Calculated properties

Formula  Symmetry  Case  Functional  Result
TiW  Cmme, No. 67  (110) face, 7.7 Å slab  DFT-r2SCAN  surface energy per unit area 2.84 J m-2
Ag2CdP2S6  C2/c  -  rVV10  lowest optical phonon frequency at Γ (imaginary shown as negative) 19.77 cm⁻¹